Calculated properties

When Na2Ce(CO3)(PO4) (P21/m) is calculated with r²SCAN+U, the magnetisation is 0.068 T.
When Mn2TiSn (No. 225) is calculated with r²SCAN, the magnetisation is 0.92 T and the spin polarisation at Fermi level is -37 %.
When BaSr2Np3N8 (No. 160) is calculated with r²SCAN, the magnetisation is 0.046 T.
We ran r²SCAN on Co3Al3Si (R-3m) and found that its magnetisation is 0.19 T and its spin polarisation at Fermi level is 20 %.
We ran r²SCAN+U+rVV10 on SrIn2CrBr6 (No. 2) and found that its magnetisation is 0.14 T.
When Rb3MnH8 (No. 186) is calculated with r²SCAN, the magnetisation is 0.12 T.
We ran r²SCAN on CaY3Ru (No. 11) and found that its magnetisation is 0.025 T and its spin polarisation at Fermi level is 10 %.
We ran r²SCAN on Rb2Pt3PuO12 (No. 166) and found that its magnetisation is 0.17 T and its spin polarisation at Fermi level is -88 %.
When CoRhPd4 (C2/m) is calculated with r²SCAN, the magnetisation is 0.67 T and the spin polarisation at Fermi level is -65 %.
When La6Fe9Al5 (No. 140) is calculated with r²SCAN, the magnetisation is 0.62 T and the spin polarisation at Fermi level is -27 %.
When SrScSn (No. 129) is calculated with r²SCAN, the magnetisation is 0.12 T and the spin polarisation at Fermi level is 100 %.
When C15H14BrCuN3O2 (P-1) is calculated with r²SCAN+rVV10, the magnetisation is 0.031 T.